Calculated properties

Compound & Symmetry & System & experiment & Method & Remark & Result \\
\hline
PNS & P3$_2$ & - & - & HSE06 & - & calculated smallest direct gap 3.811 eV \\
V$_3$In & Pm$\bar{3}$n & - & band gap 0 eV (A15, a metal, no gap) & HSE12s & - & calculated band gap E$_g$ 0.00 eV \\
Ta3W2Mo & Cmmm & - & - & r²SCAN & - & average distance from Ta to its 8 nearest neighbors 2.809 angstrom \\
PbBrI & P2$_1$/m & under biaxial strain of +1% in the (100) plane & - & r2SCAN+rVV10 & - & lowest Γ-point phonon frequency excluding acoustic modes (imaginary reported as negative) 14.47 cm⁻¹ \\
CsAuBr6 & R-3 & - & - & r²SCAN & - & lowest Γ-point phonon frequency excluding acoustic modes (imaginary reported as negative) 36.67 cm⁻¹ \\
TlHfS$_2$Cl & P2$_1$/m & under uniaxial strain of +1.5% in the [010] direction & - & GW (G0W0 from HSE06) & - & calculated band gap E$_g$ 2.73 eV \\
InGa3P4 & P3m1 & -1.2% biaxial strain in the (10-10) plane & - & PBEsol & doubtful & ε$_s$ 12.5 \\
BaWAs3 & C2/m & at 4.5 GPa & - & HSE06 & - & average DOS within approximately ±0.2 eV of the Fermi level 0.224 states/eV per atom \\
Ta3Hg & Pm-3n & - & - & PBEsol & without LO-TO splitting & highest phonon wavenumber at q = 0 (without LO–TO splitting) 207 cm⁻¹ \\
RbLiGa2S4 & I-4 & - & - & LDA & - & calculated band gap E$_g$ 2.25 eV \\
D022 VPd$_3$ & I4/mmm & under biaxial strain of -1% in the (001) plane & - & optB88-vdW & - & magnetization M 0.14 μB/atom \\
BaZrSi2O7 & C2 & - & - & BLYP & - & electron effective mass m* 2.57 m0 \\
BaIn$_2$O$_4$ & I4$_1$/amd & cell parameters taken from BaAu$_2$O$_4$ & - & EV93 & - & average high-frequency dielectric constant 4.025; polarization-averaged long-wavelength refractive index 2.006; signed birefringence (n$_ε$ − n$_ω$) 0.045 \\
Y4AsP2Se & P2/m & - & - & HSE06 & - & average DOS within approximately ±0.2 eV of the Fermi level 0.197 states/eV per atom; polycrystalline shear modulus in the Voigt-Reuss-Hill approximation 61.12 GPa; Hill Young's modulus E$_H$ 148.7 GPa; ν$_H$ 0.217; polycrystalline longitudinal sound velocity 5.768 km/s; polycrystalline shear wave velocity 3.469 km/s \\
TiRuPtCu & Pmmm & - & - & SCAN+rVV10 & - & calculated band gap E$_g$ 0.00 eV \\
Co$_2$PdSn$_4$ & R$\bar{3}$m & - & - & HSE06 & - & lowest Γ-point phonon frequency excluding acoustic modes (imaginary reported as negative) 92.34 cm⁻¹ \\